Computed values

Compound  Space group  System  Theory  Theoretical bandgap [eV]  lab value
Cu23ZnAs7PoS32  Cm  -  r2SCANh  0.9  -
InN  Pm-3n  -  HSE06  1.0  InN (P63mc): band gap = 0.7 eV (300 K, direct)
ZnUO4  P21/c  -  r2SCANh  3.0  -
Al1 La1 O12 Ti3 Zn3  #148  -  r²SCAN  2.5  -
Cu2 K1 P1 S4  #31  -  r²SCAN  1.7  -
Ba1 Pb1 Te2  #166  -  HSE06  2.2  -
Li2RhSb  F-43m  -  r2SCAN+rVV10  0.0  -
O3 Rh1 Sc1  #14  -  r²SCAN  1.8  -
CsPt5Ga8  P4/mbm  -  r²SCAN  0.0  -
Nb18 O19  #123  -  r2SCANh  0.0  -
Ca1 Ga1 O6 Sc1 Si1  #14  -  r²SCAN  5.2  -
Ga1 Na1 Se2  #122  start: r²SCAN  GW (G0W0 from r2SCAN)  3.4  -